isolated slab with 6 metal-atom layers built from bulk ferroelectric Pca21 Hf₀.₅Zr₀.₅O₂ in the (100) orientation, polar axis c, Hf and Zr in alternate planes, 1×2 cell, bare, doped with 2 Nd for Hf and 1 O vacancy per 51 Å² cell, dopants in the outermost cation layer at the face with the lower vacuum level before doping by r2SCAN on r2SCAN+rVV10 geometries (remark: not checked against measurements; the doped film is only metastable) => ΔE_sol for host + hexagonal Nd₂O₃ → Nd-doped host + monoclinic HfO₂ -0.185 eV per Nd, change in vacuum level difference upon doping (initially higher-E_vac face minus initially lower-E_vac face) 1.70 eV